layered LiMoO2 in R-3m, (11-20) surface, 8.3 Å thin film
functional: GGA-PBEsol
γ_surf: 1.82 J/m^2

cubic K3Sb in Fm-3m, (110) surface, 11.9 Å film
functional: GGA-PBEsol
E_vac − E_VBM: 2.67 eV
observed: K3Sb (phase not stated): ionisation energy = 2.6 eV (film, effective photoemission threshold of photocathode)

ordered Sn0.25Ge0.75 in P-3m1, (10-10) surface, H-capped slab of thickness 7.2 Å
functional: LDA
CBM depth below vacuum: 3.53 eV

magnesium oxide in Fm-3m, P_O center, substitution level 1/16
functional: optB88-vdW
net spin magnetic moment per cell: 1 μB
highest spin magnetic moment among all atomic sites: 0.482 μB

ordered Ta0.5Nb0.5 in Cmmm, (010) surface, 13.9 Å thin film
functional: SevenNet-0 (machine-learned potential)
γ_surf: 2.35 J/m^2

Si3H, nanosheet
functional: HSE06@PBE
E_vac − E_VBM: 4.95 eV

TaNbW2S8, I_S center (next to 1 Nb, 1 Ta and 1 W) in a sheet, substitution level 1/24
functional: GGA-PBE
remark: doubtful
E_vac − EF: 5.50 eV

ordered W0.5Mo0.5 in Cmmm, (100) surface, 6.3 Å thin film
functional: GGA-PBE
E_vac − EF: 3.36 eV